First-principles data

At the r²SCAN level, NpIrAl4Si2 (space group P4/mmm) shows an electronic density of states at the Fermi level N(EF) of 0.28 per eV per atom.
According to r²SCAN, PrCr4Al8 (space group I4/mmm, no. 139) has a Cr–Cr nearest-neighbor distance of 2.61 Å, a Cr–Al nearest-neighbor distance of 2.63 Å, an Al–Al nearest-neighbor distance of 2.72 Å and a Pr–Al nearest-neighbor distance of 3.20 Å.
At the r²SCAN level, Sr2CaZn3Sn4 (space group P-4m2, no. 115) shows a mean atoms-in-molecules (AIM) basin volume for Sr of 21.6 Å3, a mean atoms-in-molecules (AIM) basin volume for Ca of 14.7 Å3, a mean atoms-in-molecules (AIM) basin volume for Zn of 21.7 Å3 and a mean atoms-in-molecules (AIM) basin volume for Sn of 36.0 Å3.
At the HSE06 level, Ca2AgNi2V3O12 (space group I41/acd) shows a theoretical direct band gap of 3.56 eV.
According to r2SCAN + spin-orbit coupling, SrMgHgF6 (space group P-31c, no. 163) has a VB spin splitting of 0.00 meV, a coefficient α of the SOC-induced valence-band spin splitting of 0.00 eV Å, a SOC-induced conduction-band spin splitting of 0.00 meV and a spin-splitting parameter α of the conduction band of 0.00 eV Å.
According to r2SCAN shifted to the HSE06 gap, Li10Zn3Ge4O16 (space group P1, no. 1) has a refractive index at 589 nm in a direction 20° from the b axis of 1.70, a n at 589 nm along the indicatrix axis 13° from the crystallographic c axis of 1.71 and a 589 nm refractive index along an indicatrix axis inclined at 24° to a of 1.72.
According to r²SCAN, Cd3(SeO3)2Cl2 (space group C2/m, no. 12) has a theoretical direct band gap of 3.73 eV.
According to r2SCAN+rVV10, C14H12CdN4O5S2 (space group C2/c, no. 15) has an electron effective mass m* (in-plane) of 13 m_e, an electron effective mass for density of states calculations of 11 m_e, an effective conduction band density of states (300 K) of 8.5e+20 cm^-3, a spacing of the two lowest CBs of 0.00 eV, a hole effective mass of 20 m_e and an in-plane hole effective mass m*h,∥ of 13 m_e.